With PBE, we obtain for TiSiO4 (P-6m2, no. 187) (remark: doubtful) a directional harmonic mean hole mass ⟨1/mh*⟩⁻¹ of 1.637 mₑ.

With r2SCAN+D3(BJ)-ATM, we obtain for ZrSn3S8 (R-3m, no. 166) (+1.6% uniaxial strain along [0001], other dimensions held) (remark: doubtful) a directional harmonic mean hole mass ⟨1/mh*⟩⁻¹ of 0.873 mₑ.

With PBE, we obtain for Li2TaNbO6 (R3, no. 146) (-2% biaxial strain in the (0001) plane) a directional harmonic mean hole mass ⟨1/mh*⟩⁻¹ of 1.780 mₑ, a ΔE vs. the undeformed cell of 6.736 meV/atom and a mean in-plane normal stress in the tension-positive convention of -4.740 GPa.

Calculations on ordered Si0.5Ge0.5 (Imm2, no. 44) with GFN1-xTB (tight binding) (remark: doubtful: the gap is so narrow that the bands may be inverted) yield a directional harmonic mean hole mass ⟨1/mh*⟩⁻¹ of 0.184 mₑ.

Calculations on InGaAl2P4 (Cm, no. 8) (-1.5% biaxial strain in the (001) plane) with PBEsol yield a directional harmonic mean hole mass ⟨1/mh*⟩⁻¹ of 0.282 mₑ, a ΔE vs. the undeformed cell of 4.413 meV/atom and a mean in-plane normal stress in the tension-positive convention of -2.178 GPa.

Calculations on BaAg2SnS4 (I222) with PBE yield a directional harmonic mean hole mass ⟨1/mh*⟩⁻¹ of 0.456 mₑ.

Calculations on In2Ga2Se3Te (P3m1, no. 156) with RPBE+D3 yield a directional harmonic mean hole mass ⟨1/mh*⟩⁻¹ of 0.128 mₑ.

With PBEsol, we obtain for SrZn2P2 (P-3m1, no. 164) (+3% shear strain between [11-20] and [0001]) a directional harmonic mean hole mass ⟨1/mh*⟩⁻¹ of 0.217 mₑ, a ΔE vs. the undeformed cell of 1.980 meV/atom and a shear component of the stress tensor of 1.077 GPa.

Calculations on PbCd4S5 (C2/m, no. 12) with LDA yield a directional harmonic mean hole mass ⟨1/mh*⟩⁻¹ of 0.435 mₑ.

Calculations on Pb2HfTiS6 (Pmm2, no. 25) with PBE+U (remark: doubtful) yield a directional harmonic mean hole mass ⟨1/mh*⟩⁻¹ of 0.579 mₑ.

With r2SCAN, we obtain for ordered Cd0.75Zn0.25S (Cm, no. 8) a directional harmonic mean hole mass ⟨1/mh*⟩⁻¹ of 0.427 mₑ.

Calculations on Al3Nb3N8 (Pm, no. 6) with PBEsol yield a directional harmonic mean hole mass ⟨1/mh*⟩⁻¹ of 1.262 mₑ.

With mBJ, we obtain for Ga2Al2AsSb3 (R3m, no. 160) (-2.25% uniaxial strain along [0001], other dimensions held) a directional harmonic mean hole mass ⟨1/mh*⟩⁻¹ of 0.182 mₑ.

Calculations on Pb2ZrTiO6 (R3m, no. 160) with PBEsol yield a directional harmonic mean hole mass ⟨1/mh*⟩⁻¹ of 0.615 mₑ.

Calculations on Mo2SSe3 (Imm2) (+1% biaxial strain in the (010) plane) with r2SCAN+D3(BJ) yield a directional harmonic mean hole mass ⟨1/mh*⟩⁻¹ of 0.803 mₑ.

Calculations on Al7As4Sb3 (R3m, no. 160) with rev-vdW-DF2 yield a directional harmonic mean hole mass ⟨1/mh*⟩⁻¹ of 0.255 mₑ.